crystal, symmetry, case, functional, remark, result
amorphous oxide with a metal composition of In:Ga:Zn = 1:3:2, -, "Ga atom (bonded to 4 O at 1.80 to 1.88 Å) (the higher in coupling of 2 such), defect-free, quenched sample 5", HSE06 on r²SCAN geometries, such values missed their lab check; a learned potential made the glass, quadrupole coupling C_Q of ⁷¹Ga 17.8 MHz
one Zn atom on free-standing pristine monolayer 1H-NbS2, -, -, r²SCAN+rVV10 on rev-vdW-DF2 geometries, "not checked against measurements; noisy, as this method makes the sheet falsely magnetic", barrier to pass through the sheet from where it lands 3.30 eV
gaseous Ni(acac)2, -, name: bis(acetylacetonato)nickel, B2GP-PLYP-D3(BJ)//ωB97X-D3(BJ), not checked against measurements, anion vertical detachment energy 1.84 eV
"loss of one H atom from adsorbed C2H2 to the Mo(110) surface, leaving CHC* and H*, at an oxygen precoverage of 10.7 atoms per nm²", -, 1.12 nm² cell, rev-vdW-DF2, "this method missed its lab check on clean surfaces' barriers; the layer rearranges into a lower form than its reference; the layer has a lower arrangement that the search missed; the layer rearranges into a higher form than its reference, and a lower one may exist", reverse activation barrier from the separately adsorbed products 0.87 eV
ordered Ga0.125Al0.875N, "Cm, #8", "Hf_Ga, an ordered alloy", r²SCAN with HSE06 band edges + a polaron self-interaction correction, "spin-orbit coupling matters here, and is left out; less sure for a partly filled d or f shell; the host's gap may be too narrow; this method missed its lab check", transition level above valence band (+1/0) 4.58 eV; transition level below conduction band (+1/0) 0.65 eV
ruthenium monosilicide, "Pm-3m, #221", Va_Si, PBEsol + transition-state theory with r²SCAN vibrations, the same calculation in r2SCAN missed its lab check on diffusion in compounds, log10 of the defect's own diffusion coefficient in cm²/s at 300 °C -18.9
isolated neutral C–Lu diatomic system, -, "lowest electronic state found, head-on collision, by centre-of-mass energy", scalar-relativistic Hartree-Fock, not checked against measurements, distance of closest approach (at 3000 eV) 0.2874 Å
"CH3CH2CH2C(a) → CH3CH2CHC(a) + H(a) on the Si-terminated (111) face of TiSi2, Strukturbericht C54", -, -, RPBE//rev-vdW-DF2, -, activation barrier from the adsorbed reactant 0.81 eV